Calculated properties

With ωB97M-V/SMD//B3LYP-D4 with no outer waters, we obtain for the reaction [Sc(C3H2O4)(H2O)4]⁺ + C3H2O4²⁻ ⇌ [Sc(C3H2O4)2(H2O)2]⁻ + 2 H2O in aqueous solution (ligand, in any protonation state: malonate) (remark: this method missed its lab check; the method's mean absolute error on like measurements is 9.3 log units) a log10 of the stability constant at 25 °C of 17.0 and a standard reaction free energy ΔG° at 25 °C of -96.8 kJ/mol.
With r²SCAN, we obtain for an O vacancy with added H near the interface of Al-doped HfO2/SiO2 on Si(001) (0.5 Å into the amorphous SiO2 from interface 2, the first interface of SiO2 with HfO2) (remark: one site in one model; one charge is only metastable; the passivant doesn't stay bonded at the defect; the same calculation in HSE06 missed its lab check) an Et − Ev (0/-1), Si of -0.75 eV.
With PBEsol, we obtain for a 4-atom bismuth cluster supported on the bare (10-10) surface of wurtzite ZnO (unreacted with the surface) (remark: the same calculation in r2SCAN+rVV10 missed its lab check) a flat-lying to heaped or upright conversion energy of -0.07 eV.
With r2SCAN+rVV10, we obtain for a surface O atom (bonded to 2 Ta, and to Ta of the adsorbate; 1.8 Å below the adsorbate-free surface's top heavy atom) beside the adsorbed product of the step O-H* + Ta(NMe2)5 → O-Ta(NMe2)4* + HNMe2 on a-Ta2O5 (4.7 OH/nm²) (coverage 0.79 per nm²) (remark: one small patch, and a learned potential made the glass; the surface is metastable, as it has a lower form; the product may have lower forms) a shortest O-Ta bond distance of 2.02 angstrom, a largest bond length d(O–Ta) of 2.15 angstrom and an O–Ta(ads) bond length of 2.06 angstrom.
With r²SCAN, we obtain for an O atom (bonded to 2 In and 2 Zn; 3.74 Å from the defect) at interstitial H (charge -1; as H on metal; nearest metals Zn at 1.6 Å, Zn at 1.7 Å, Zn at 2.0 Å, Zn at 2.6 Å and Zn at 3.4 Å) in a-In-Zn-O (cation ratio In:Zn = 1:3) (remark: not checked against measurements; a learned potential made the glass; usually not the lowest form at this charge; without the cell's charged background, about 0.2 eV higher per unit of positive charge; with the core hole its sign may differ) a ΔEB(O 1s, initial state) with respect to the pristine-film O average of 0.20 eV and an initial-state contribution to the O 1s binding energy shift, referenced to the same atom with no defect present of 0.15 eV.
Calculations on a substitutional Zn impurity at the Ga site neighboring a substitutional Zn impurity at the Ga site in wurtzite GaN [P63mc] (charge 0, spin 1, about Cs symmetry, nucleus: N with 3 Ga at 1.92 to 1.94 Å and 1 Zn at 2.02 Å, 3.21 Å from the atom with the most spin, mean of 2 alike) with DD-PBE0 on HSE06 geometries (remark: probably depends on the cell's size) yield an a_iso(¹⁴N) of 4.30 MHz, a ¹⁴N anisotropic hyperfine constant b (A∥ = a + 2b) of 2.96 MHz and a site spin magnetisation (Voronoi-cell integration) of 0.144 electrons.
Calculations on a B-site vacancy neighboring a substitutional S impurity at the N site in zincblende BN (charge +1, spin 1/2, about Cs symmetry, nucleus: B with 4 N at 1.53 to 1.56 Å, 1.53 Å from the atom with the most spin, mean of 2 alike) with r2SCAN on HSE06 geometries (remark: may be spin-contaminated) yield a boron-11 quadrupole coupling constant (QCC) of -0.21 MHz and a site spin magnetisation (Voronoi-cell integration) of -0.009 electrons.
Calculations on a Re adatom on Al(111) with PBEsol (remark: the same calculation in r2SCAN+rVV10 missed its lab check on barriers; the adatom is metastable, as it's lower once it enters or rearranges the surface; functionals disagree on its spin) yield a ΔE_hop, easy direction of 0.232 eV and an adatom–surface atom exchange barrier, Eex of 0.074 eV.
Calculations on the reaction HCl* → Cl* + H* on Al-terminated γ-TiAl(110) precovered with 11.0 Cl per nm² (1.37 nm² cell) with optB88-vdW//rev-vdW-DF2 (remark: the same calculation in rev-vdW-DF2 missed its lab check on clean surfaces' barriers; the surface itself rearranges; the layer rearranges into a lower form than its reference; the layer has a lower arrangement that the search missed; counts from the reactant's rearranged layer; the top may be too high, as its layer is in a higher form than the reactant's; may include a further rebuilding of the surface; the layer is metastable) yield an Ea from the adsorbed reactant of 2.40 eV.
Calculations on MoO2Br2* → MoO2Br* + Br* on Mo(110) precovered with 3.6 C2H5/nm² (1.12 nm² cell) with r2SCAN+rVV10//rev-vdW-DF2 (remark: the same calculation in rev-vdW-DF2 missed its lab check on clean surfaces' barriers; the layer rearranges into a higher form than its reference, and a lower one may exist; the saddle has no imaginary mode on a rigid slab) yield an Ea from the adsorbed reactant of 0.45 eV.
With HSE06 on r2SCAN geometries, we obtain for a Zn atom (bonded to 4 O at 1.89 to 2.06 Å) in a-In–Ga–Zn–O with cation ratio In:Ga:Zn = 1:3:6 (defect-free, quenched sample 5) (remark: such values missed their lab check; a learned potential made the glass) an electric quadrupole interaction constant C_Q(⁶⁷Zn) of 25.6 MHz.
With r2SCAN ΔSCF on r2SCAN+rVV10 geometries, we obtain for a C atom (bonded to 2 H and 2 C; C-C 1.52 Å) of intact adsorbed BuPO3H2 on amorphous SiO2 with 4.1 F per nm² (coverage 0.69 per nm²) (remark: its lab check passed, but had no case like this; one small patch, and a learned potential made the glass; the surface is metastable, as it has a lower form) a C 1s core ionization energy (relative to the vacuum level of the surface with no adsorbate, calibrated using one experimental peak) of 291.03 eV.
With PBEsol ΔSCF on r2SCAN geometries, we obtain for B on Si's site next to Ti on Si's site in β-Si3N4 [P63/m] (charge -1, atom: B with 4 N at 1.56 to 1.67 Å, part of the defect) (remark: such values missed their lab check, which had only other elements) a B 1s XPS chemical shift vs. B on the Si site (q = -1) of -0.02 eV.
Calculations on the gas-phase dissociation Pt(vtms)(CO)2 → Pt(vtms)(CO) + CO (vtms: vinyltrimethylsilane) with PBE0-D3(BJ)//ωB97X-D3(BJ) (remark: not checked against measurements) yield a bond dissociation energy at 0 K of 1.50 eV.
Calculations on a surface Hf atom (bonded to 5 O and N, and to Cl of the adsorbate; 1.2 Å below the adsorbate-free surface's top heavy atom) beside reacted Cl2 (split into Cl (on Hf) and Cl (on N)) on amine-functionalized monoclinic HfO2(001) bearing 3.8 bridging NH2 and 3.8 bridging OH groups per square nanometer (coverage 0.95 per nm²) with PBEsol ΔSCF on r2SCAN+rVV10 geometries (remark: its lab check passed, but had no case like this; the surface is metastable, as it has a lower form; its calibration, in a metal, may not carry over; other products may be lower; less sure for a transition metal in a compound) yield a Hf 4f7/2 core ionization energy (relative to the vacuum level of the surface with no adsorbate, calibrated using one experimental peak) of 20.54 eV.
With RPBE//rev-vdW-DF2, we obtain for NiCp(NO) adsorbed on Al-terminated Ni2Al3(10-11) (remark: the same calculation in rev-vdW-DF2 missed its lab check on binding energies; some starts fell apart, so it may be short-lived) a harmonic Gibbs free energy of adsorption at 10 Pa and 200 °C of -0.61 eV, a harmonic Gibbs free energy of adsorption at 10 Pa and 300 °C of -0.34 eV and a harmonic Gibbs free energy of adsorption at 10 Pa and 400 °C of -0.07 eV.
With r²SCAN, we obtain for an O atom (bonded to 3 In and 1 Zn at 2.00 to 2.21 Å) in a-In–Ga–Zn–O with cation ratio In:Ga:Zn = 10:1:1 (defect-free, quenched sample 5) (remark: such values missed their lab check; a learned potential made the glass) a ¹⁷O QCC (C_Q) of -1.81 MHz and a quadrupolar asymmetry parameter ηQ of 0.77.
With r2SCAN molecular dynamics, we obtain for one impact of a neutral 5 eV Cl atom on single layer of WS2 (incident along the normal, aimed at a point 0.1 Å from the highest W atom, on a line that passes 1.77 Å from S at the top and 1.80 Å from S at the top, slab at 0 K) (remark: one trajectory, not a mean) a Cl projectile depth at deepest penetration (from the topmost host atom, positive downward) of -1.14 angstrom, a projectile–S distance of closest approach of 2.10 angstrom, a projectile–W distance of closest approach of 2.74 angstrom, an energy of the most energetic S recoil in the target of 0.70 eV and an energy of the most energetic W recoil in the target of 0.22 eV.
Calculations on a Ga atom (bonded to 5 O; 3.56 Å from the defect) at an O vacancy holding one H (charge -1; as H on metal; the missing O was bonded to 3 Ga; nearest metals Ga at 1.6 Å, Ga at 1.9 Å, Ga at 2.1 Å, Ga at 3.2 Å and Ga at 3.4 Å) in amorphous Ga2O3 (a-Ga2O3) with r²SCAN (remark: such values missed their lab check; a learned potential made the glass; metals trap two of the electrons) yield a C_Q(⁷¹Ga) of 9.3 MHz and a quadrupolar asymmetry parameter ηQ of 0.76.
With DD-r2SCAN, we obtain for a substitutional N impurity at the C site neighboring a substitutional Be impurity at the Si site in 4H-SiC (in its lowest form at each charge) (remark: not checked against measurements) a lowest principal value of the defect elastic dipole, q = -1, Fermi energy at the valence-band maximum (expansion positive) of -7.5 eV, a P2 (principal elastic dipole components ordered P1 ≤ P2 ≤ P3, positive = expansive), q = -1, EF = E_VBM of -7.5 eV and a P1 in the -1 charge state for EF = Ev (elastic dipole principal values ordered P1 ≥ P2 ≥ P3, positive for dilatation of the crystal) of -0.9 eV.
With transition-state theory on r2SCAN+rVV10, we obtain for the reaction Zn-O + HF → Zn-F + H-O of one molecule with one Zn-O bond in non-crystalline Zn2SiO4 (at one 1.95 Å bond picked as typical, with the attacked Zn bonded to 4 O, and the leaving O to 1 Si and 2 Zn at angles of 109° and 135° to the bond) (remark: not checked against measurements; a learned potential made the glass; other bonds change too; the search is unsure in glasses with a metal; rough, as the saddle's unstable mode wasn't resolved; the attacked bond doesn't fully break; a higher saddle may lie on the way; no tunnelling or back reaction) a log10 per-bond rate (s⁻¹, equilibrated with 1 bar of gas, 400 °C) of 0.3 and a log10 per-bond rate (s⁻¹, equilibrated with 1 bar of gas, 900 °C) of 2.3.
With r2SCAN+rVV10 with HSE06 band edges, we obtain for Er on Sb's site in rhombohedral Sb2Te3 [R-3m] (with chemical potentials relative to the elements of 0 eV for Er and 0 eV for Sb) (remark: an unsure finite-size correction; the guest's 4f shell is frozen; not checked against measurements) a formation energy in the 0 charge state with the Fermi level at the valence band maximum of -3.49 eV and a defect formation energy with EF halfway between the VBM and CBM of -3.49 eV.
Calculations on InGaZnO4 (R3m) with Re on 11.1% of the Ga sites (1.4×10²¹ cm⁻³) (crystal with Ga and Zn in separate layers, periodic array of neutral dopants, at the undoped r2SCAN lattice, site symmetry m, no spin-orbit coupling) with r²SCAN (remark: not checked against measurements; another form is close in energy, and other methods may prefer it) yield a calculated average majority-spin in-gap impurity band energy relative to the VBM of 1.45 eV, a calculated minimum energy E_min of the impurity-derived majority-spin gap states (vs. VBM) of 1.21 eV, a calculated majority-spin in-gap impurity band maximum above the valence band edge of 1.63 eV, an in-gap impurity band filling (majority spin) of 100 %, a degree of localisation on Re of the majority-spin impurity band in the gap of 65 % and a contribution of the atoms neighboring Re to the majority-spin in-gap impurity band of 21 %.
Calculations on gaseous SF4Br (name: bromotetrafluorosulfur) with binary-encounter-Bethe (BEB) theory on G0W0 levels//ωB97X-D3(BJ) (remark: not checked against measurements; a species has a lower, rearranged form) yield an electron energy at the peak of the ionisation cross section of 97 eV.
With LDA, we obtain for germanium and titanium co-doped tetragonal-phase ZrO2 (P42/nmc), at 6.25% and 6.25% of cation sites, respectively (stress-free, one quasi-random Zr28Ge2Ti2O64 cell) (remark: not checked against measurements) a mean electronic dielectric constant of 5.63.
With B2GP-PLYP-D3(BJ)//ωB97X-D3(BJ), we obtain for the gas-phase dissociative electron attachment e⁻ + PdCp2 → PdCp + Cp⁻ (remark: not checked against measurements; a ground state's spin is unsure; a structure keeps a stray imaginary mode) a thermochemical reaction threshold ΔE(0 K) of 0.83 eV.
With r²SCAN, we obtain for C_O+H near the a-SiO2/a-InGaZnO4 interface (model 2) (6.6 Å into the amorphous InGaZnO4 from interface 1) (remark: one site in one model; one charge is only metastable; the glass itself may hold the carrier; the passivant doesn't stay bonded at the defect; includes a wider rearrangement of the stack; an unsure charge correction; its depth differs with its charge; the same calculation in HSE06 missed its lab check) a defect level (+7/-1) above EV of a-InGaZnO4 of 1.66 eV.
With HSE06, we obtain for Ni on Si's site near the interface of pseudomorphic Si0.75Ge0.25 on Si(001) (1.9 Å into the Si from interface 1, at a site bonded to 4 Si) (remark: one site in one model; one charge is only metastable) a trap energy ET − EV for the +2/+1 transition, with respect to the Si0.75Ge0.25 valence band of -0.34 eV, a trap depth below the Si0.75Ge0.25 conduction band edge, +2/+1 transition of 1.25 eV, an Et − Ev (+2/+1), Si of -0.07 eV, a separation of the Si conduction-band bottom from the +2/+1 charge-state transition level, E_CBM − ε of 1.20 eV, a trap energy ET − EV for the +1/0 transition, with respect to the Si0.75Ge0.25 valence band of -0.17 eV and a trap depth below the Si0.75Ge0.25 conduction band edge, +1/0 transition of 1.08 eV.
Calculations on a substitutional Zn impurity at the Al site in w-AlN (charge +1, spin 1, about Cs symmetry, nucleus: N with 3 Al at 1.91 Å and 1 Zn at 2.15 Å, with the most spin, mean of 2 alike) with r2SCAN on HSE06 geometries (remark: in a test radical the isotropic part was over 25% off the all-electron value) yield an a_iso(¹⁴N) of 14.0 MHz and a ¹⁴N anisotropic hyperfine constant b (A∥ = a + 2b) of 11.2 MHz.
Calculations on a Si dangling bond (backed by three Si, a centre of the Pb family) near the interface of SiO2/Si0.75Ge0.25(110) interface with the Si0.75Ge0.25 strained to Si (0.7 Å into the Si0.75Ge0.25 from interface 2, total charge -1, reaction: Si-H + H in a bond of the channel → bare Si + H2) with r2SCAN + transition-state theory with a kT/h prefactor (remark: one path at one site in one model; the bonds that change differ from those named; a lower spin state wasn't relaxed; the same calculation in HSE06 missed its lab check) yield a log10 of the ZPE-corrected forward rate constant in s⁻¹ at 125 °C of 2.3, a log10 of the ZPE-corrected forward rate constant in s⁻¹ at 400 °C of 6.9, a zero-point-corrected log10 of the reverse reaction rate in s⁻¹ at 125 °C of -0.4 and a zero-point-corrected log10 of the reverse reaction rate in s⁻¹ at 400 °C of 5.3.
Calculations on TiO2 in the rutile structure with Ti partially replaced by Zn and Sb (4 and 8, respectively, in 12 formula units) (lowest arrangement found, stress-free, space group P42/mnm, the ideal rutile cell's axes a ≤ b, single domain at 0 K and fixed strain) with LDA (remark: the same calculation in r2SCAN+rVV10 missed its lab check; undoped rutile TiO2 comes out much too soft) yield a mean static relative permittivity of 12.5, a static εr (E ∥ a) of 13.6, a b-axis static dielectric constant of 13.6 and a static dielectric constant along c of 10.5.
With PBEsol, we obtain for Y-substituted wurtzite Al0.67Sc0.33N (16.7% cation-site substitution) ((0001) film at +1% biaxial strain, one quasi-random Al24Sc16Y8N48 cell, lowest unconstrained path found for polarization reversal in 48 formula units) (remark: not checked against measurements) a ΔEsw (switching barrier) of 33.0 meV per formula unit.